{"formula": "Ba2Sr4MgIn", "sg": "P4mm", "xc": "r2SCAN", "remark": "doubtful", "energy of mixing from BaSr2Mg and BaSr2In in the P4mm structure [meV/atom]": -4.909}
{"formula": "Ba4Sr8Mg3In", "sg": "I4mm", "xc": "LDA", "remark": "doubtful: it includes the strain energy of another functional's geometry", "energy of mixing from BaSr2Mg and BaSr2In in the P4mm structure [meV/atom]": -10.10}